Calculated properties

With vdW-DF2, we obtain for a (1 1 0)-oriented surface of La₂ZnIn (P4/mmm) (8.0 Å film) a near-Fermi-level density of states (DOS, window half-width ≈ 0.2 eV) of 1.109 states/eV per atom.

Calculations on TiCuAl₄ (I4/mmm) with hybrid DFT (HSE06) (remark: doubtful: it includes the strain energy of another functional's geometry) yield a ΔHf of 0.0 eV/atom.

With DFT (PBEsol), we obtain for a Cu-on-Ni substitution (next to 8 Ni and 4 Pt) in PtNi₂ (C2/m) (1 in 24) a unit-cell parameter a of 8.092 Å, a cell length b of 3.665 Å, a unit-cell edge length c of 5.144 Å, an average nearest-neighbor distance at the 12-coordinate dopant site of 2.573 Å and a volume change per atom of 0.210 %.

With optB86b-vdW, we obtain for the (11-20) surface of Co2MoSi3 (R3m) (9.5 Å film) a WF of 4.8 eV.

With rSCAN, we obtain for Cs₂AgCoI₄Cl₂ (C2/m) (remark: doubtful: it includes the strain energy of another functional's geometry) an excess enthalpy over a mechanical mixture of P-3m1 Cs₂AgCoCl₆ and P-3m1 Cs₂AgCoI₆ of 1.743 meV atom⁻¹.

With DFT (PBEsol), we obtain for the (001) surface of SrAuSn2 (Cmcm) (4.6 Å film) a WF of 3.9 eV.

Calculations on Mg₃Hf₃Zr (P6₃/m) with OFR2 yield a near-Fermi-level density of states (DOS, window half-width ≈ 0.4 eV) of 0.863 states/eV per atom.

Calculations on MgCd₇S₄Se₄ (P1) with r2SCAN+rVV10 yield a calculated largest spacing between adjacent energy levels near the Fermi level of 1.493 eV and a calculated E_LUMO − E_HOMO of 1.493 eV.

With DFT (r2SCAN), we obtain for SrCa₆ (R-3) a near-Fermi-level density of states (DOS, window half-width ≈ 0.4 eV) of 1.324 states/eV per atom.

With DFT (r2SCAN), we obtain for a neutral P interstitial in In7AlP8 (Fmm2) (32-atom cell, from the pure elements) (remark: doubtful) a formation enthalpy of 3.6 eV.

Calculations on a neutral Sc monovacancy in ScFeSi (P4/nmm) (24-atom cell) with DFT (PBEsol) yield a near-Fermi-level density of states (DOS, window half-width ≈ 0.4 eV) of 0.869 states/eV per atom.

Calculations on Ge substituting for Ga (next to 4 P) in Ga3Al4P6As (R3m) (1 in 9) with M11 yield a calculated largest spacing between adjacent energy levels near the Fermi level of 1.656 eV and a calculated E_LUMO − E_HOMO of 0.000 eV.

Calculations on Cu₁₀In₅B₅As₂S₁₈ (P1) (middle pair) with hybrid DFT (HSE06) (remark: doubtful: it includes the strain energy of another functional's geometry) yield a pairwise interaction energy ΔE_int (positive = repulsive) of -0.242 eV.

With SCAN+rVV10, we obtain for neutral antisite Rh on the Mg sublattice in MgTiIrRh (F-43m) (32-atom cell) a near-Fermi-level density of states (DOS, window half-width ≈ 0.4 eV) of 0.389 states/eV per atom.

Calculations on Rh substituting for Hf in rock-salt HfN (Fm-3m) (1 in 16) with DFT (r2SCAN) yield a near-Fermi-level density of states (DOS, window half-width ≈ 0.4 eV) of 0.298 states/eV per atom, a spin polarization ratio near the Fermi energy of -1.21 %, a net magnetic moment of the simulation cell (spin only) of 2.197 μB and a highest spin magnetic moment among all atomic sites of 1.451 μB.

Calculations on a Sn-on-Y substitution in YAP (yttrium orthoaluminate) (1 in 8) with hybrid DFT (HSE06) yield a calculated largest spacing between adjacent energy levels near the Fermi level of 3.088 eV, a calculated E_LUMO − E_HOMO of 1.205 eV, a net magnetic moment of the simulation cell (spin only) of 1 μB and a highest spin magnetic moment among all atomic sites of 0.248 μB.

Calculations on ZrNi₈ (I4/mmm) with EAM (force field) yield a mean atomic volume of 12 Å3/atom.

With MN15-L, we obtain for a neutral Al-on-Nb antisite in D022 NbAl3 (I4/mmm) (36-atom cell) a near-Fermi-level density of states (DOS, window half-width ≈ 0.4 eV) of 0.236 states/eV per atom.

Calculations on CeRh₂Ge₂ (I4/mmm) with EV93 (remark: doubtful) yield a total magnetic moment per atom of 0.2 Bohr magnetons per atom.

With DFT (LDA), we obtain for the (110) surface of CrIrAl2 (Fm-3m) (4.2 Å film) (remark: doubtful: it includes the strain energy of another functional's geometry) a surface energy per unit area of 2.4 J m-2.

Calculations on Ti₂TaGe₆ (C222) with PET-OMAD-S (machine-learned potential) yield a Voigt–Reuss–Hill shear modulus of 90.63 GPa, an aggregate Young's modulus Y (VRH) of 221.0 GPa, a ν_VRH of 0.219, a polycrystalline longitudinal sound velocity of 5.465 km s⁻¹, a polycrystalline shear wave velocity of 3.278 km s⁻¹ and a Debye temperature from elastic wave velocities of 432.2 K.

With DFT (PBEsol), we obtain for a neutral Cu vacancy (site 1 of 2) in SrCu3O4 (P4/mmm) (32-atom cell) (remark: doubtful) a net magnetic moment of the simulation cell (spin only) of 0.687 μB.

Calculations on Ti₃Ta₂C₄ (C2/m) with SevenNet-l3i5 (machine-learned potential) yield a min. optical phonon freq. at Γ (imag. as negative) of 113.7 cm⁻¹.

Calculations on a neutral Ga interstitial in Sr2Ag3GaAl4 (P-4m2) (30-atom cell) with HISS yield a near-Fermi-level density of states (DOS, window half-width ≈ 0.4 eV) of 0.329 states/eV per atom.